W on the Si site at the Σ9 (221)[1-10] symmetric tilt GB in CaF₂-type CoSi2, 0.79 solute atoms per nm² | r2SCAN + Landauer transport (remark: this method missed its lab check on pure metals' clean boundaries; may not be converged) | solute-induced increase in specific grain boundary resistance 0.6 fΩ m² | RA 2.58 fΩ m² | 1 − T̄ (T̄ = mean electron transmission probability) 67.7 % | Landauer conductance divided by cross-sectional area 0.2622 ×10¹⁵ S/m²
amorphous phase of Hf2Si2O5N2, reaction Si-O + H2 → Si-H + H-O of one molecule with one Si-O bond, at one 1.64 Å bond picked for a low transition state, with the attacked Si bonded to 3 O and 1 N, and the leaving O to 1 Si and 2 Hf at angles of 90° and 138° to the bond | PBE0-D3(BJ) on r2SCAN+rVV10 geometries (remark: a learned potential made the glass) | computed supercell bandgap at the Γ point prior to insertion of the molecule 4.96 eV | computed band gap Eg of the simulation cell (Γ point, pre-reactive complex) 4.97 eV
surface step Si3H8* → SiH3SiH2* + SiH3* on Si-terminated tetragonal MoSi2(112) with a preadsorbed C6H6 coverage of 1.8 nm⁻², 1.65 nm² cell | RPBE//rev-vdW-DF2 (remark: only an estimate, as no saddle converged) | apparent activation energy relative to the gas-phase reactant 1.25 eV
bare Rh(111) surface, ordered monolayer of the phosphonic acid C12H11O3P (R-PO(OH)2 → RPO3H* + ½ H2, R = biphenyl-4-yl), 4.02 molecules per nm², 2 per cell | rev-vdW-DF2 | average number of bonds to the surface 2 per molecule | average length of the bonds between the molecule's oxygen and surface rhodium 2.12 angstrom
amorphous InGaZnO4 with a surface OH density of 6.9 nm⁻², band of the symmetric N-C stretch of CH2 bonded to C and N (mixed with the N-Si stretch of SiH2 bonded to N and O; rock of CH3 bonded to C; the lower in wavenumber of 2 such; one mode per cell) at the reacting site before the step O-SiH2(NEt2)* + H2O → O-SiH2(OH)* + HNEt2 (earlier: SiH2(NEt2)2 binds at O-H and loses NEt2 as HNEt2), 1.2 nm² cell | r2SCAN+rVV10 (remark: such values missed their lab check in r2SCAN+rVV10; one small patch, and a learned potential made the glass) | ω_harm 662 cm-1
gas-phase dissociative ionization e⁻ + BCpMe2 → BCpMe + CH3⁺ + 2 e⁻ | r2SCAN-D4//ωB97X-D3(BJ) (remark: not checked against measurements) | thermochemical threshold at 0 K 13.86 eV
clean (101) face of TiO2 in the anatase structure, Si atom (bonded to N and 3 C) of intact adsorbed SiMe3(NMe2), coverage 0.86 per nm² | r2SCAN ΔSCF on r2SCAN+rVV10 geometries (remark: not checked against measurements) | Si 2p3/2 BE shift relative to gas-phase TMSDMA (Si bonded to N and 3 C) 0.28 eV | initial-state effect on the silicon 2p3/2 binding-energy shift with respect to Si bound to N and 3 C in gas-phase DMATMS 1.41 eV | screening-induced part of the Si 2p3/2 core-level shift relative to the Si bonded to N and 3 C in free Me3SiNMe2 molecules -1.13 eV
aqueous conversion of [Au(C2H7NO)2(H2O)]³⁺ (square planar, singlet, ligand bound by 1 alcohol OH and 2 amine N, protonated at alcohol O and coordinated alcohol O) to [Au(C2H7NO)2(H2O)2]³⁺ (square planar, singlet, ligand bound by 2 amine N, protonated at alcohol O ×2), balanced by liquid water; ligand, in any protonation state: ethanolamine | PBE0-D3(BJ)/SMD//B3LYP-D4 with no outer waters (remark: not checked against measurements) | ΔG° at 25 °C 0.1 kJ/mol
zinc blende GaAs (No. 216), vacancy–Sn defect pair (Vac_Ga–Sn_Ga), charge -1, spin 1/2, about C1 symmetry, nucleus: As with 3 Ga at 2.42 to 2.45 Å, 3.65 Å from the atom with the most spin | HSE06 hybrid DFT (remark: probably depends on the cell's size; sensitive to the k-mesh; the isotropic part lacks core polarization; in a test radical the isotropic part was over 25% off the all-electron value) | ⁷⁵As A-tensor principal value closest to zero 97.9 MHz | intermediate-magnitude principal value of the ⁷⁵As hyperfine tensor 99.7 MHz | principal HFCC A(⁷⁵As), greatest in magnitude 152 MHz
dissociation of [Ca(C2H7O7P2)(H2O)5]⁺ into [Ca(C2H6O7P2)(H2O)5] and H⁺ in aqueous solution, ligand, in any protonation state: 1-hydroxyethane-1,1-diphosphonate | PBE0-D3(BJ)/SMD//B3LYP-D4 with no outer waters and a literature proton hydration energy (remark: the same calculation in ωB97M-V/SMD missed its lab check; the method's mean absolute error on like measurements is 4.1 log units) | −log₁₀ Ka (T = 25 °C) 1.3
AlCpCl2(ads) → AlCpCl(ads) + Cl(ads) on Al/Ir-terminated IrAl (110) | r2SCAN+rVV10//rev-vdW-DF2 (remark: the same calculation in rev-vdW-DF2 missed its lab check; an adsorbate's ring lies on the surface, and has nearly left its metal; the saddle has no imaginary mode on a rigid slab) | activation energy from the adsorbed reactant 0.31 eV
carbon on the oxygen site near the interface of a-HfO2 on a-InGaZnO4, 6.7 Å into the amorphous InGaZnO4 from interface 1 | TASK (remark: one site in one model; one charge is only metastable; the glass itself may hold the carrier; a nearby site is lower; a lower state of another sort isn't counted; includes a wider rearrangement of the stack; the same calculation in HSE06 missed its lab check) | defect level (+4/+3) above EV of a-InGaZnO4 3.24 eV
bare (0001)-oriented β-Si3N4 surface, surface N atom (bonded to 2 Si, and to C of the adsorbate; 0.3 Å below the adsorbate-free surface's top heavy atom) beside reacted CHF3 (split into CHF (on N) and 2 × F (on Si)), coverage 0.67 per nm² | r2SCAN+rVV10 (remark: the surface is metastable, as it has a lower form; other products may be lower) | smallest bond length d(N–Si) 1.90 angstrom | largest bonded N–Si distance 2.00 angstrom | N–C bond length to the adsorbate 1.27 angstrom
interfacial diffusion of Sn along the N-terminated Cu(111)–TiN(111) coincidence boundary, matched at 4:3 surface cells, rotated by 30°, TiN strained by -2.4% and -2.4% | r2SCAN meta-GGA (remark: this method missed its lab check; an idealized interface) | migration energy of the substitutional tin–copper vacancy complex along [-101] 1.14 eV | migration energy of the substitutional tin–copper vacancy complex along [1-21] 1.14 eV
N on O's site in a stack of amorphous Al2O3 between TiN(001) electrodes with 5.2 more O per nm², 5.3 Å from the electrode's outer plane at interface 1, in the amorphous Al2O3, at a site bonded to 3 Al, 8.6×10¹³ per cm² | HSE06 hybrid DFT (remark: one site in one model; the defect moves or rebonds away from this site; includes a wider rearrangement of the stack; a lone defect's would differ; not checked against measurements) | E_f at the electrode's EF (N2 and O2 molecule references) 4.32 eV
Mo(110) surface with a 1/2 ML (2×1) oxygen overlayer in threefold sites, N atom (bonded to 2 C and Hf; one of 2 alike) of intact adsorbed Hf(NEtMe)4, coverage 0.55 per nm² | r2SCAN ΔSCF on r2SCAN+rVV10 geometries (remark: not checked against measurements; at best metastable, as a reacted form is lower) | core-level N 1s binding-energy shift (relative to N bonded to 2 C and Hf in gaseous Hf(NEtMe)4, after adding the adsorbate-free surface's work function) -0.35 eV | initial-state part of the N 1s shift (relative to N bonded to 2 C and Hf in gaseous Hf(NEtMe)4, after adding the adsorbate-free surface's work function) 1.22 eV | final-state (screening) part of the N 1s shift (relative to N bonded to 2 C and Hf in gaseous Hf(NEtMe)4, after adding the adsorbate-free surface's work function) -1.57 eV
amorphous In-Ga-Zn oxide (In:Ga:Zn = 1:2:1), O atom (bonded to 2 Ga and 2 Zn; 3.49 Å from the defect) at an O vacancy holding one H (charge +1; as H on metal; the missing O was bonded to 2 Ga and 1 Zn; nearest metals Ga at 1.6 Å, Zn at 2.6 Å, Ga at 2.7 Å, Ga at 2.9 Å and Ga at 3.1 Å) | r2SCAN meta-GGA (remark: such values missed their lab check; a learned potential made the glass) | ¹⁷O QCC (C_Q) -3.27 MHz | electric-field-gradient (EFG) asymmetry η 0.28
diamond-cubic Ge, Cd at a substitutional site, at the measured lattice, charge 0, spin 1, about C3v symmetry, nucleus: Ge with 4 Ge at 2.44 to 2.45 Å, 3.93 Å from the atom with the most spin, mean of 3 alike | r2SCAN on HSE06 geometries (remark: probably depends on the cell's size; sensitive to the k-mesh; the isotropic part lacks core polarization) | isotropic ⁷³Ge hyperfine constant -1.51 MHz | b(⁷³Ge) (hyperfine tensor with A∥ = a + 2b) -0.70 MHz
amorphous In-Zn oxide (In:Zn = 1:1), O atom (bonded to 1 In and 2 Zn; to 2 In and 2 Zn without the defect; 3.12 Å from the defect) at an O vacancy holding one H (charge +1; as H on metal; the missing O was bonded to 1 In and 2 Zn; nearest metals Zn at 1.8 Å, Zn at 1.9 Å, In at 2.4 Å, In at 3.4 Å and Zn at 3.5 Å) | HSE06 on r2SCAN geometries (remark: such values missed their lab check; a learned potential made the glass) | ¹⁷O QCC (C_Q) 4.79 MHz
wurtzite AlN (P63mc), vanadium (V, which isn't a vacancy) on Al's site, in its lowest form at each charge | HSE06 hybrid DFT (remark: not checked against measurements) | (+2/+1) thermodynamic transition level above the valence band edge 1.32 eV | rate of change with pressure of ET − EV for the (+2/+1) level 2 meV/GPa | pressure coefficient of EC − ε(+2/+1) 42 meV/GPa
interstitial O near the SiO2/GaN interfaces on both polar faces, 5.1 Å into the GaN from interface 2, the N face, (000-1), of GaN against SiO2, bonded to 4 Ga at charge +2, bonded to 3 Ga at charge -2 | HSE06 hybrid DFT (remark: one site in one model; this method missed its lab check) | Et − Ev (0/-2), GaN 2.86 eV | conduction band minimum of GaN minus the (0/-2) charge transition level 0.36 eV | defect level (0/-2) above EV of a-SiO2 3.93 eV | trap depth below the conduction band of amorphous SiO2, 0/-2 transition 3.54 eV
RhAl(001)/PbZr0.5Ti0.5O3(001)/RhAl(001) capacitor (P4mm film, Rh-terminated electrodes) under short-circuit boundary conditions, 17 cation planes thick, ending in (Zr,Ti)O2, ordered alloy, CsCl-type RhAl strained to fit the film, abrupt single-domain model | r2SCAN+rVV10 (remark: not checked against measurements) | average out-of-plane polar off-centering of cations relative to anions in the bulk 0.42 angstrom
reaction HCl* → Cl* + H* on Si-terminated IrSi(011) (axes b < a < c) precovered with 8.9 Cl per nm², 1.57 nm² cell | harmonic transition-state theory on rev-vdW-DF2 (remark: this method missed its lab check on clean surfaces' barriers) | log₁₀ of the forward rate constant kf (s⁻¹) at 200 °C 10.0 | log₁₀ of the forward rate constant kf (s⁻¹) at 300 °C 10.1 | log₁₀ of the forward rate constant kf (s⁻¹) at 400 °C 10.2 | log10 of the reverse rate constant in s⁻¹ at 300 °C, per site at unit coverages 5.7
reaction Hf(N(CH3)2)3(NH2)(Cp)* → Hf(HN(CH3)2)(N(CH3)2)2Cp(NH)* on Hf/N-terminated HfN(100) | harmonic transition-state theory on optB88-vdW//rev-vdW-DF2 (remark: the same calculation in rev-vdW-DF2 missed its lab check on barriers; a much lower path may exist) | log₁₀ of the forward rate constant kf (s⁻¹) at 200 °C -5.5 | log₁₀ of the forward rate constant kf (s⁻¹) at 300 °C -2.1 | log₁₀ of the forward rate constant kf (s⁻¹) at 400 °C 0.3 | log10(k_−1/s⁻¹), reverse step, T = 300 °C -2.8